Computed values

La3BiO6 (R-3) by r2SCANh => net magnetic moment μ 0.00 μ_B/atom
Sr2HfS4 (Pbca), (001) surface by r2SCAN+rVV10 => semilocal IP 4.83 eV, electron affinity at the semilocal level 2.98 eV
epsilon-SnCu₃ (Pmmn), interstitial beryllium atom by DFT-r2SCAN => binding energy Eb of one inserted Be atom -1.42 eV, excess volume of the cell with one added Be atom over the pristine cell 16.4 Å³, total magnetic moment of the cell with one extra Be atom relative to the pristine cell 0.00 Bohr magnetons
Zr3Fe4Si4 (Immm), (011) surface by r2SCAN+rVV10 => work function Φ 3.85 eV
Bi₂SnAl₄Te (I4̄2m) by QSGW => smallest direct gap from quasiparticle self-consistent GW 1.37 eV
cubic CdO2 (Pa-3) by the study of doping limits (r2SCAN, against HSE06's band edges) => n-type doping limit (E_CBM − EF) 1.25 eV, p-type pinning energy relative to the VBM -0.80 eV, min(n-type doping limit below CBM, p-type doping limit above VBM) -0.80 eV
BaSeF (Cmce) by DFT-r2SCAN => enthalpy of formation -2.89 eV per atom
ZnZr₃N (Cmcm) by DFT-r2SCAN => cell volume per atom 17.1 Å^3/atom
TaInO₄(011) slab (Cmcm), on: anion by DFT-r2SCAN => E_ads(H) on an anion -0.46 eV
Al₂CuO₄ spinel(311) slab by DFT-r2SCAN => VBM depth below vacuum 5.38 eV
Nb₅Si₃(101̄1) slab (P6₃/mcm) by r2SCAN+rVV10 => specific surface energy 2.63 J/m2
Cu2MgSiSe4 (Pmn21) by HSEsol => calculated minimum direct band gap 2.14 eV, calculated Eg (with SOC) 2.10 eV, ρ 4.76 g/cm³, E_hull (compound itself excluded from the hull) -10 meV per atom [measured: density = 4.676 g/cm³ (orthorhombic, single crystal, calculated from X-ray cell)]
ZnAuPd₆ (C2/m) by DFT-r2SCAN => degree of elongation of the equilibrium particle shape 1, particle flatness (Wulff model) 1, average surface energy γ_avg of the Wulff particle 1.46 J/m2, nanoparticle formation energy (size 5 nm) -0.031 eV per atom, equilibrium morphology sphericity 0.92
SbO2(CH4N2)(CH5PO3N2)3(OH) (P1) by HSE06+D3 => calculated Eg (with SOC) 5.84 eV, ρ 2.20 g/cm³, E_hull (compound itself excluded from the hull) 170 meV per atom
K2NiF4-type Ca₂SiO₄ by r2SCAN+rVV10 => (001) surface energy (lowest-energy termination) 1.081 J/m2
V₅₄N (P4/mmm), no spin by DFT-r2SCAN => cell volume per atom 13.1 Å^3/atom